Computed values

BeZnO2 (P3m1), -1.5% uniaxial strain along [1-100], other dimensions held; GGA-PBE (remark: without LO-TO splitting); highest zone-center phonon frequency 831 cm-1